Calculated properties

| Formula | Space group | System | Functional | Result | lab value |
|---|---|---|---|---|---|
| IrCu2Al3 | P4/mmm | - | LDA | density of states within about 0.2 eV of the Fermi energy 0.333 states/eV per atom | - |
| ordered Ti₀.₅Zr₀.₅Ni | Fm-3m | at the lattice parameters of TiNi₂Al | LDA | density of states within about 0.2 eV of the Fermi energy 1.143 states/eV per atom; mean carrier speed at the Fermi energy 3.649 10⁵ m/s; largest atomic spin magnetic moment 0.000 Bohr magnetons | - |
| In₂Au | Fm-3m | -3% biaxial strain in (001), no Poisson relaxation | PBEsol+D3(BJ) | density of states within about 0.2 eV of the Fermi energy 0.283 states/eV per atom; mean carrier speed at the Fermi energy 12.74 10⁵ m/s; average in-plane stress (σ_xx + σ_yy)/2 (tensile > 0) -6.830 GPa | - |
| AuSn2 | Fm-3m | - | r2SCAN | density of states within about 0.2 eV of the Fermi energy 0.499 states/eV per atom; mean carrier speed at the Fermi energy 10.21 10⁵ m/s; direction-averaged Drude plasma frequency 7.791 eV; orientationally averaged ρλ figure of merit 8.968 10⁻¹⁶ Ω m² | - |
| δ-Al3Ni2 | P-3m1 | +3% uniaxial strain along [0001], other dimensions held | PBEsol | density of states within about 0.2 eV of the Fermi energy 0.267 states/eV per atom; direction-averaged Drude plasma frequency 5.285 eV; in-plane Drude plasma frequency 5.696 eV; c-axis unscreened plasma energy 4.349 eV; orientationally averaged ρλ figure of merit 13.81 10⁻¹⁶ Ω m²; ρλ perpendicular to the c-axis 11.98 10⁻¹⁶ Ω m² | - |
| Hf₂CN | R-3m | - | optB88-vdW | density of states within about 0.2 eV of the Fermi energy 0.231 states/eV per atom; mean carrier speed at the Fermi energy 8.868 10⁵ m/s | - |
| HfWRuC | P-6m2 | - | r2SCAN | density of states within about 0.2 eV of the Fermi energy 0.441 states/eV per atom | - |
| AlTiN₂ | P-4m2 | - | PBEsol | density of states within about 0.2 eV of the Fermi energy 0.549 states/eV per atom; mean carrier speed at the Fermi energy 3.137 10⁵ m/s; isotropic shear modulus μ (Hill approximation) 83.36 GPa; Young's modulus (Voigt–Reuss–Hill average) 219.6 GPa; elastic constant C11 343.1 GPa; elastic constant C12 102.7 GPa | Ti0.5Al0.5N (alloy): Young's modulus = 450 GPa (film, sputtered coating, approximate value, residual stress -1.5 GPa) |